First-principles data

Formula; Space group; System; Method; Calculated E_gap (HOMO-LUMO) [eV]
ordered W0.5Mo0.5Te2; P-3m1; neutral interstitial W (W_i), supercell of 36 atoms; vdW-DF-C09; 0.000
ordered GeS0.4Te0.6; Cm; neutral S vacancy (V_S) (site 1 of 2), supercell of 30 atoms; RPBE; 0.000